Within HSE06-D3(BJ)//r²SCAN+rVV10, the etch step (*O)(*Si)(*SiH)SiF + HF(g) + H2O(g) → (*O)(*SiH)SiF2 + *SiH + H2O(g) (HF breaking the Si-Si back bond, with H2O as the proton's relay; O inserted in one of its back bonds) on H-Si(100) surface (2×1, 1 H on each dimer atom) (computational cell spanning 1.18 nm² in the surface plane) (remark: r2SCAN+rVV10 missed its lab check on barriers; a higher saddle may lie on the way; the saddle covers only a later part of the step) is found to have a forward barrier from the adsorbed state of 1.05 eV and a ΔETS vs. isolated reactants of 0.23 eV. The reaction O-H* + InMe3 → O-InMe2* + CH4 (InMe3 = trimethylindium) on amorphous SiO₂ surface with an OH density of 4.1 nm⁻² (cell footprint 1.45 nm²) was studied in ωB97M-V//r²SCAN+rVV10 (remark: r2SCAN+rVV10 missed its lab check on barriers; one patch of a glass that a learned potential made; the slab has a lower form), where its activation energy Ea referenced to the adsorbed state equals 0.44 eV and its saddle-point energy relative to the isolated reactants equals -0.41 eV. The reaction N-H* + Si2Cl6 → N-SiCl3* + SiHCl3 on a-Si₃N₄ slab terminated by NH₂ (4.3 nm⁻²) and NH (4.3 nm⁻²) (cell footprint 1.16 nm²) was studied in r²SCAN+rVV10 (remark: this method missed its lab check on barriers; a higher saddle may lie on the way; includes a surface proton's move; its edge-sharing tetrahedra may be unusually reactive; one patch of a glass that a learned potential made; the slab has a lower form), where its activation energy Ea referenced to the adsorbed state equals 0.90 eV.